Calculated properties

| formula | case | theory | remark | result |
|---|---|---|---|---|
| amorphous Ga-Zn oxide (Ga:Zn = 2:1) | O atom (bonded to 2 Ga and 1 Zn; 2.73 Å from the defect) at interstitial H (charge +1; as a hydroxyl; nearest metals Ga at 2.3 Å, Zn at 2.5 Å, Zn at 2.5 Å, Ga at 2.9 Å and Ga at 3.1 Å) | HSE06 on r2SCAN geometries | such values missed their lab check; a learned potential made the glass | ¹⁷O quadrupolar coupling constant C_Q 5.26 MHz |
| amorphous In-Zn oxide (In:Zn = 5:1) | O atom (bonded to 3 In; to 4 In without the defect; 3.39 Å from the defect) at an O vacancy (charge +2; the missing O was bonded to 3 In and 1 Zn; nearest metals Zn at 1.3 Å, In at 2.3 Å, In at 2.4 Å, In at 2.9 Å and Zn at 3.2 Å) | HSE06 on r2SCAN geometries | such values missed their lab check; a learned potential made the glass; includes a lasting rearrangement of the glass | ¹⁷O quadrupolar coupling constant C_Q 3.33 MHz |
| amorphous Ga-Zn oxide (Ga:Zn = 5:1) | O atom (bonded to 3 Ga at 1.80 to 2.17 Å), defect-free, quenched sample 5 | HSE06 on r2SCAN geometries | such values missed their lab check; a learned potential made the glass; the sign means little, as η is near 1 | ¹⁷O quadrupolar coupling constant C_Q -5.60 MHz |
| In-Ga-O in the amorphous phase (In:Ga at. ratio 1:5) | O atom (bonded to 3 Ga; 2.58 Å from the defect) at interstitial H (charge +1; as a hydroxyl; nearest metals Ga at 2.5 Å, Ga at 2.6 Å, In at 2.8 Å, Ga at 2.8 Å and In at 2.9 Å) | DFT-r2SCAN | such values missed their lab check; a learned potential made the glass | ¹⁷O quadrupolar coupling constant C_Q 6.04 MHz; quadrupolar asymmetry parameter η$_Q$ 0.18 |
| Ga-Zn-O in the amorphous phase (Ga:Zn at. ratio 1:1) | O atom (bonded to 2 Ga and 1 Zn; 3.20 Å from the defect) at an O vacancy (charge +2; the missing O was bonded to 1 Ga and 3 Zn; nearest metals Ga at 2.1 Å, Zn at 2.2 Å, Zn at 2.3 Å, Zn at 2.4 Å and Zn at 3.7 Å) | HSE06 on r2SCAN geometries | such values missed their lab check; a learned potential made the glass | ¹⁷O quadrupolar coupling constant C_Q 6.54 MHz |
| In-Ga-O in the amorphous phase (In:Ga at. ratio 3:1) | O atom (bonded to 2 In and 1 Ga; 2.73 Å from the defect) at interstitial H (charge -1; as H on metal; nearest metals Ga at 1.7 Å, In at 2.3 Å, Ga at 2.9 Å, Ga at 3.2 Å and In at 3.3 Å) | HSE06 on r2SCAN geometries | such values missed their lab check; a learned potential made the glass; usually not the lowest form at this charge | ¹⁷O quadrupolar coupling constant C_Q 5.43 MHz |
| In-Ga-Zn oxide (amorphous, 10:1:1 metal atomic ratio) | O atom (bonded to 2 In and 1 Zn; 3.07 Å from the defect) at interstitial H (charge -1; as H on metal; nearest metals In at 1.9 Å, In at 2.2 Å, Ga at 2.9 Å, Zn at 2.9 Å and In at 3.1 Å) | LAK on r2SCAN geometries | such values missed their lab check; a learned potential made the glass; usually not the lowest form at this charge | ¹⁷O quadrupolar coupling constant C_Q 3.95 MHz |
| Ga-Zn-O in the amorphous phase (Ga:Zn at. ratio 1:2) | O atom (bonded to 1 Ga and 2 Zn; 2.92 Å from the defect) at interstitial H (charge -1; as H on metal; nearest metals Zn at 1.7 Å, Ga at 1.8 Å, Ga at 2.7 Å, Zn at 2.8 Å and Zn at 3.0 Å) | DFT-r2SCAN | such values missed their lab check; a learned potential made the glass; usually not the lowest form at this charge; includes a lasting rearrangement of the glass | ¹⁷O quadrupolar coupling constant C_Q 4.09 MHz; quadrupolar asymmetry parameter η$_Q$ 0.57 |
| In-Zn-O in the amorphous phase (In:Zn at. ratio 1:3) | O atom (bonded to 2 In and 2 Zn at 2.04 to 2.23 Å), no defects, quench #7 | DFT-r2SCAN | such values missed their lab check; a learned potential made the glass | ¹⁷O quadrupolar coupling constant C_Q -3.41 MHz; quadrupolar asymmetry parameter η$_Q$ 0.56 |
| In-Ga-Zn oxide (amorphous, 1:2:1 metal atomic ratio) | O atom (bonded to 2 Ga and 1 Zn; 3.60 Å from the defect) at an O vacancy holding one H (charge -1; as H on metal; the missing O was bonded to 1 In, 1 Ga and 1 Zn; nearest metals Ga at 1.8 Å, Zn at 2.1 Å, In at 2.6 Å, Zn at 3.0 Å and Ga at 3.2 Å) | DFT-r2SCAN | such values missed their lab check; a learned potential made the glass; it may ionize in a larger cell; metals trap two of the electrons, and in HSE06 such forms are almost never as stable as charge +1 | ¹⁷O quadrupolar coupling constant C_Q 5.49 MHz; quadrupolar asymmetry parameter η$_Q$ 0.34 |
| amorphous Ga2O3 | O atom (bonded to 3 Ga at 1.85 to 1.89 Å) (the lower in coupling of 2 such), defect-free, quenched sample 8 | HSE06 on r2SCAN geometries | such values missed their lab check; a learned potential made the glass | ¹⁷O quadrupolar coupling constant C_Q 6.39 MHz |
| amorphous InGaZnO4 of low density (4.75 g/cm³) | O atom (bonded to 2 In, 1 Ga and 1 Zn; 3.27 Å from the defect) at an O vacancy (charge 0; the missing O was bonded to 2 In and 1 Ga; nearest metals In at 1.5 Å, Ga at 1.7 Å, Zn at 2.5 Å, In at 2.7 Å and Ga at 3.0 Å) | DFT-r2SCAN | such values missed their lab check; a learned potential made the glass; includes a lasting rearrangement of the glass | ¹⁷O quadrupolar coupling constant C_Q 4.25 MHz; quadrupolar asymmetry parameter η$_Q$ 0.46 |
| amorphous In-Ga-Zn oxide (In:Ga:Zn = 1:4:1) | O atom (bonded to 3 Ga; 2.74 Å from the defect) at an O vacancy holding one H (charge -1; as H on metal; the missing O was bonded to 2 Ga and 1 Zn; nearest metals Zn at 1.6 Å, Ga at 1.7 Å, Ga at 1.9 Å, Ga at 3.2 Å and Ga at 3.2 Å) | LAK on r2SCAN geometries | such values missed their lab check; a learned potential made the glass; metals trap two of the electrons, and in HSE06 such forms are almost never as stable as charge +1 | ¹⁷O quadrupolar coupling constant C_Q 5.71 MHz |
| In-Ga-Zn oxide (amorphous, 5:1:6 metal atomic ratio) | O atom (bonded to 2 In and 1 Ga; 3.77 Å from the defect) at an O vacancy with one H 2.6 Å away (charge -1; as H on metal; the missing O was bonded to 2 In and 2 Zn; the metals nearest to the vacant site are In at 1.6 Å, In at 1.9 Å, Zn at 2.6 Å, Zn at 2.7 Å and Zn at 2.9 Å) | LAK on r2SCAN geometries | such values missed their lab check; a learned potential made the glass; it may ionize in a larger cell; metals trap two of the electrons, and in HSE06 such forms are almost never as stable as charge +1 | ¹⁷O quadrupolar coupling constant C_Q -5.20 MHz |
| amorphous In-Ga-Zn oxide (In:Ga:Zn = 4:1:1) | O atom (neighbours In at 2.10 Å (which has 4 O), In at 2.11 Å (5 O), In at 2.11 Å (5 O); 2.68 Å from the defect) at an O vacancy holding one H (charge -1; as H on metal; the missing O was bonded to 4 In; nearest metals In at 1.8 Å, In at 2.1 Å, In at 2.5 Å, In at 2.5 Å and Ga at 3.4 Å) | LAK on r2SCAN geometries | such values missed their lab check; a learned potential made the glass; it may ionize in a larger cell; metals trap two of the electrons, and in HSE06 such forms are almost never as stable as charge +1 | ¹⁷O quadrupolar coupling constant C_Q 4.54 MHz; quadrupolar asymmetry parameter η$_Q$ 0.22 |
| In-Ga-Zn oxide (amorphous, 1:3:6 metal atomic ratio) | O atom (bonded to 1 Ga and 2 Zn; 3.43 Å from the defect) at interstitial H (charge -1; as H on metal; nearest metals Zn at 1.7 Å, Zn at 1.7 Å, Zn at 3.1 Å, Zn at 3.1 Å and Zn at 3.3 Å) | DFT-r2SCAN | such values missed their lab check; a learned potential made the glass; usually not the lowest form at this charge | ¹⁷O quadrupolar coupling constant C_Q 5.07 MHz; quadrupolar asymmetry parameter η$_Q$ 0.39 |
| In-Ga-O in the amorphous phase (In:Ga at. ratio 2:1) | O atom (bonded to 1 In and 2 Ga; 2.57 Å from the defect) at an O vacancy holding one H (charge -1; as H on metal; the missing O was bonded to 2 In and 2 Ga; nearest metals In at 1.6 Å, In at 2.0 Å, Ga at 2.2 Å, Ga at 3.0 Å and Ga at 3.3 Å) | LAK on r2SCAN geometries | such values missed their lab check; a learned potential made the glass; it may ionize in a larger cell; metals trap two of the electrons, and in HSE06 such forms are almost never as stable as charge +1; includes a lasting rearrangement of the glass | ¹⁷O quadrupolar coupling constant C_Q -4.63 MHz |
| In-Ga-Zn oxide (amorphous, 2:3:1 metal atomic ratio) | O atom (bonded to 1 In, 1 Ga and 1 Zn; to 1 In, 1 Ga and 2 Zn without the defect; 2.39 Å from the defect) at interstitial H (charge -1; as a hydroxyl; nearest metals Zn at 2.3 Å, Zn at 2.4 Å, Ga at 2.5 Å, Ga at 2.6 Å and Zn at 2.7 Å) | DFT-r2SCAN | such values missed their lab check; a learned potential made the glass; metals trap two of the electrons, and in HSE06 such forms are almost never as stable as charge +1 | ¹⁷O quadrupolar coupling constant C_Q 5.40 MHz; quadrupolar asymmetry parameter η$_Q$ 0.41 |
| In-Zn-O in the amorphous phase (In:Zn at. ratio 2:1) | O atom (bonded to 1 In and 2 Zn; 3.71 Å from the defect) at interstitial H (charge -1; as a hydroxyl; nearest metals Zn at 2.4 Å, In at 2.8 Å, In at 2.9 Å, In at 3.0 Å and In at 3.1 Å) | DFT-r2SCAN | such values missed their lab check; a learned potential made the glass; metals trap two of the electrons, and in HSE06 such forms are almost never as stable as charge +1; the sign means little, as η is near 1 | ¹⁷O quadrupolar coupling constant C_Q 1.89 MHz; quadrupolar asymmetry parameter η$_Q$ 0.92 |
| amorphous In-Ga-Zn oxide (In:Ga:Zn = 1:3:2) | O atom (bonded to 2 Ga and 1 Zn; 2.87 Å from the defect) at an O vacancy holding two H (charge 0; as two H on metals; the missing O was bonded to 1 Ga and 3 Zn; nearest metals Zn at 1.7 Å, Zn at 2.0 Å, Ga at 2.3 Å, Zn at 2.9 Å and Ga at 3.2 Å) | HSE06 on r2SCAN geometries | such values missed their lab check; a learned potential made the glass | ¹⁷O quadrupolar coupling constant C_Q 4.14 MHz |
| amorphous In2O3 | O atom (bonded to 3 In; 3.14 Å from the defect) at interstitial H (charge +1; as a hydroxyl; nearest metals In at 2.6 Å, In at 2.7 Å, In at 2.8 Å, In at 2.9 Å and In at 2.9 Å) | DFT-r2SCAN | such values missed their lab check; a learned potential made the glass | ¹⁷O quadrupolar coupling constant C_Q 3.83 MHz; quadrupolar asymmetry parameter η$_Q$ 0.14 |
| amorphous In-Ga-Zn oxide (In:Ga:Zn = 3:1:1) | O atom (bonded to 4 In; 3.45 Å from the defect) at an O vacancy (charge 0; the missing O was bonded to 2 In and 2 Zn; nearest metals Zn at 1.4 Å, Zn at 1.5 Å, In at 2.4 Å, In at 2.6 Å and Zn at 3.6 Å) | HSE06 on r2SCAN geometries | such values missed their lab check; a learned potential made the glass | ¹⁷O quadrupolar coupling constant C_Q 3.91 MHz |
| In-Ga-Zn oxide (amorphous, 5:1:3 metal atomic ratio) | O atom (bonded to 1 In, 1 Ga and 2 Zn; 2.57 Å from the defect) at an O vacancy holding one H (charge -1; as H on metal; the missing O was bonded to 2 In and 2 Zn; nearest metals In at 1.7 Å, In at 2.0 Å, Zn at 2.3 Å, Zn at 2.9 Å and Ga at 3.6 Å) | LAK on r2SCAN geometries | such values missed their lab check; a learned potential made the glass; it may ionize in a larger cell; metals trap two of the electrons, and in HSE06 such forms are almost never as stable as charge +1 | ¹⁷O quadrupolar coupling constant C_Q -1.38 MHz |
| In-Ga-O in the amorphous phase (In:Ga at. ratio 1:1) | O atom (bonded to 1 In and 2 Ga at 1.79 to 2.09 Å), no defects, quench #7 | HSE06 on r2SCAN geometries | such values missed their lab check; a learned potential made the glass | ¹⁷O quadrupolar coupling constant C_Q 5.13 MHz |